## NbV in Pm-3m
PET-OMat-S (machine-learned potential) results
remark: doubtful: the cell and its end members may not have kept one structure
energy of mixing from V and Nb in the Im-3m structure: 63.69 meV/atom